Simulation summary

NaBaBi in Pnma was studied in PBE, where its magnetic moment equals 0.00 μ_B/atom.
SrNi in Cmcm was studied in r²SCAN, where its magnetic moment equals 0.00 μ_B/atom.
SrLaFeO₄ in I4mm was studied in r2SCAN+U+rVV10, where its magnetic moment equals 0.00 μ_B/atom.
Within PBE, LiMnPdSn in F-43m is found to have a magnetic moment of 1.00 μ_B/atom.
Within PBE, Cs3BO3 in P63/m is found to have a magnetic moment of 0.00 μ_B/atom.
Ni2CuAl5 in R3m was studied in r²SCAN, where its magnetic moment equals 0.00 μ_B/atom.
Within r²SCAN, Mn3Rh5Sb2 in R-3m is found to have a magnetic moment of 1.59 μ_B/atom.
Within r²SCAN, AgPbCu₂Pd₃O₈ in C2/m is found to have a magnetic moment of 0.00 μ_B/atom.
Within r²SCAN, BaRh₂Ga₂ in I4/mmm is found to have a magnetic moment of 0.00 μ_B/atom.
Co₂SnSe₄ in Pmn2₁ was studied in r²SCAN, where its magnetic moment equals 0.00 μ_B/atom.
Within r²SCAN, Sc₃Pt₄Si₄ in Immm is found to have a magnetic moment of 0.00 μ_B/atom.
Cs₂LuInF₆ in Fm-3m was studied in r²SCAN, where its magnetic moment equals 0.00 μ_B/atom.
CaIrO₄ in P2₁/c was studied in r²SCAN, where its magnetic moment equals 0.00 μ_B/atom.
Within r2SCAN+rVV10, Rb₂ZrSnS₄ in C2/c is found to have a magnetic moment of 0.00 μ_B/atom.
Na₄Pb₃O₈ in R-3m was studied in r²SCAN, where its magnetic moment equals 0.00 μ_B/atom.
CsCr₅Te₆Se₂ in C2/m was studied in PBE, where its magnetic moment equals 0.21 μ_B/atom.